DFT results

[one-shot HSE06 on r2SCAN+rVV10 orbitals and geometries] freestanding Hf0.5Zr0.5O2 membrane with (100) faces and 6 cation layers, derived from the monoclinic P21/c polymorph, layered Hf/Zr ordering, 4 adsorbed H2O per face, 27 Å² surface cell (remark: not checked against measurements; some molecules are loosely bound and turn easily; sensitive to the arrangement of H): ionization potential change ΔI compared with the bare slab (bulk valence band top to vacuum level, both faces averaged) = -0.11 eV
[r2SCAN+rVV10] Ti(NMe2)4 adsorbed on bare Ni(111), coverage 1.20 per nm², intact: surface deformation energy = 0.71 eV, molecular deformation energy on adsorption = 1.35 eV, interaction energy between the deformed adsorbate and the deformed surface = -4.43 eV, nonlocal correlation contribution to the adsorption energy (dispersion) = -1.34 eV
[DFT (r2SCAN)] Ge_3≡Ge• + F near the Al2O3/Ge(001) interface, at a depth of 0.5 Å in Ge, measured from interface 2 between its lower (001) face and Al2O3 (remark: one site in one model; the site was built around H, so may be tight; a lower structure may be missing; the defect moves or rebonds away from this site; not checked against measurements): binding energy referenced to interstitial fluorine 7.1 Å inside the germanium (positive when bound, Fermi level at the germanium valence band edge) = 1.75 eV, binding energy Eb vs. F_i located 7.1 Å into the Ge (EF at mid-gap of Ge, positive = bound) = 1.49 eV, fluorine binding energy relative to its interstitial position 7.1 Å into the germanium (Fermi energy at the conduction-band minimum of Ge, positive if favourable) = 1.23 eV
[HSE06 on r2SCAN+rVV10 geometries] O vacancy at the 180° domain boundary on the (010) plane in polar Pca2₁ HfO2, with the tetragonal pattern reversed and the polar layers in register, which is locally Pbca, at +1% biaxial strain across the polar axis, charge +2, defect at (0.25, 0.25, 0.25) of the non-polar parent's cell, 4-fold O site, one defect per 53 Å² of wall (remark: not checked against measurements; uncorrected for its images' field, which can attract the wall): defect-to-DW binding energy (positive means attraction) = 0.002 eV, magnitude of ΔE between the domains on either side of the wall = 0.001 eV
[RPBE//rev-vdW-DF2] W(110) with adsorbed CCHCHCHO (remark: the same calculation in rev-vdW-DF2 missed its lab check): formation energy referenced to gas-phase CH4, H2O and H2 = 4.02 eV
[DFT (r2SCAN)] gold at the Σ9 (221)[1-10] symmetric tilt grain boundary in fcc copper, area per solute atom of 0.77 nm² (remark: this method missed its lab check): minimum segregation energy over all sites, relative to a substitutional site in bulk Cu (negative if bound) = -0.23 eV
[ωB97M-V/SMD//B3LYP-D4] the first intermediate in the aqueous cleavage of the Si-O bond of SiF3-OSi(OSiH3)3 (a cluster model of SiO2) by F⁻, 3 further explicit waters, etchant at 1 mol/L, associative path; at this point: adduct: WBI(Si–O_leaving) = 0.68, IAO-derived charge of the silicon center = 2.04 e, intrinsic atomic orbital (IAO) charge of the departing oxygen = -1.02 e
[r2SCAN ΔSCF on r2SCAN+rVV10 geometries] clean (111) surface of iridium, O atom (bonded to C and Si, and to Ir of the surface) of intact adsorbed SiMe3(OMe), at a coverage of 0.98/nm² (remark: its lab check passed, but had no case like this): O 1s XPS peak position on a Fermi-referenced binding-energy scale calibrated with one measured line = 531.90 eV
[optB88-vdW//rev-vdW-DF2] reaction Sc(CH3NC(CH3)NCH2)* → Sc* + CH3NC(CH3)NCH2* on Al/Sc-terminated Al3Sc(111) (remark: the same calculation in rev-vdW-DF2 missed its lab check; no saddle was found on the path): ΔE_max of the proposed path vs. adsorbed reactant = 1.09 eV
[r2SCAN+rVV10//rev-vdW-DF2] adsorbed CH2NC on the Si-terminated (011) surface of MnP-type RhSi (axis convention b < a < c) (remark: the same calculation in rev-vdW-DF2 missed its lab check): formation energy referenced to gas-phase CH4, NH3 and H2 = 3.65 eV
[PBEsol + transition-state theory with r2SCAN vibrations] Ni adatom on Ni/Si-terminated fluorite NiSi2(331), ideal bulk truncation, energetically most favorable termination (remark: the same calculation in r2SCAN missed its lab check on pure metals' adatoms; which defect holds an off-stoichiometry is unsure; a lower path may exist; this ideal face wouldn't be stable in equilibrium): log10 of the mass-transfer surface diffusivity δs·Ds in cm^3/s along [-110] at 100 °C, stoichiometric composition = -44.8, log10 of the mass-transfer surface diffusivity δs·Ds in cm^3/s along [-110] at 300 °C, stoichiometric composition = -32.4, log10 of the mass-transfer surface diffusivity δs·Ds in cm^3/s along [-110] at 400 °C, stoichiometric composition = -29.0
[HSE06 ΔSCF] Al0.25Ga0.75N coherently grown on (0001)-oriented GaN, N atom (bonded to 1 Al at 1.91 Å and 3 Ga at 1.95 Å; 5.1 Å from the defect's centre; 4.2 Å into the Al0.25Ga0.75N from the interface at the N face (000-1) of GaN) at an N vacancy (charge +1; 0.9 Å into the GaN from the interface at the N face (000-1) of GaN) in a stack (remark: atoms' shifts narrowly missed their lab check; one small model of the interface; the alloy is an ordered stand-in; includes this model's interface dipole): N 1s BE shift (reference: mean line position inside defect-free GaN) = 0.24 eV
[hybrid DFT (HSE06)] γ-InSe [R3m], interstitial Zn (remark: a lower state may be missing; a charge may not be stable; this method missed its lab check on levels): ZPL position for hole capture by a center of charge +1 = 0.93 eV, structural relaxation energy after a defect of charge +1 captures a hole = 0.53 eV, peak emission energy Eem for hole capture at charge +1 (if radiative) = 0.40 eV, emission linewidth at 300 K for hole capture by the +1 charge state = 0.39 eV
[DFT (r2SCAN)] polar orthorhombic (Pca21) Hf0.5Zr0.5O2 with Ga on 6.25% of the cation sites and compensating vacancies on 1.56% of the O sites, clamped to the polar phase's (111) plane at +3% biaxial strain, in its own lowest orientation, one quasi-random Hf15Zr15Ga2O63 cell (remark: not checked against measurements; the best-oriented polar phase is strongly distorted): E_rel (reference: monoclinic film) = 46.4 meV per formula unit
[non-spin-polarized r2SCAN+rVV10//rev-vdW-DF2] the reaction AlHBr2* → AlHBr* + Br* on Mo(110) (remark: the same calculation in rev-vdW-DF2 missed its lab check; these minima needn't be the lowest): forward barrier height from the neighbouring reactant-side minimum to the transition state = 0.009 eV, reverse barrier from the local minimum just after the transition state = 0.594 eV
[transition-state theory on HSE06-D3(BJ)//r2SCAN+rVV10] non-crystalline SiO2 with 4.1 surface OH groups per square nanometer, (1-ethyl-1,4-cyclohexadiene)(ethylbenzene)ruthenium adsorbed on a full inhibitor layer of acetic acid (bound by AcOH + OH* → C2H3O2* + H2O; 3.4 per nm²), 1.45 nm² supercell (remark: not checked against measurements; one patch of a glass that a learned potential made; the slab has a lower form; with estimated vibrations): activation energy of non-dissociative desorption at 250 °C (Arrhenius) = 0.74 eV, 150 °C rate constant for desorption as the intact molecule, as log10(k/s⁻¹) = 10.3, 250 °C rate constant for desorption as the intact molecule, as log10(k/s⁻¹) = 12.0, 350 °C rate constant for desorption as the intact molecule, as log10(k/s⁻¹) = 13.1